1. V5W4Cr (P4/mmm), (110)-oriented surface, 4.3-Å-thick slab: r²SCAN surface energy 3.16 J/m²
2. Fe5Pt4Pd (P4/mmm), (110)-oriented surface, 5.7-Å-thick slab: EAM (force field) surface energy 2.47 J/m²